Calculated properties

GGA-PBEsol predicts that a neutral niobium monovacancy in Nb$_3$Sb [Pm-3n] (32-atom cell) (remark: doubtful: the average over energy may be far from the value at the Fermi level itself, and can even change the other way) has a density of states within about 0.4 eV of the Fermi level of 0.694 states/eV per atom.
GGA-PBEsol predicts that NaGeBiTe$_3$ [P3m1] (remark: without LO-TO splitting) has a highest zone-center phonon frequency of 163 cm⁻¹.
GGA-PBEsol gives a neutral gallium monovacancy (4-fold site) in Ba$_2$Zn$_4$Ga$_3$Si [P-4m2] (30-atom cell, from the pure elements) a formation energy of 0.68 eV.
LDA gives CuAl$_2$Se$_4$ (101) [I-42m] (19.1 Å film) (remark: doubtful: it includes the strain energy of another functional's geometry) a surface energy of 0.79 J/m².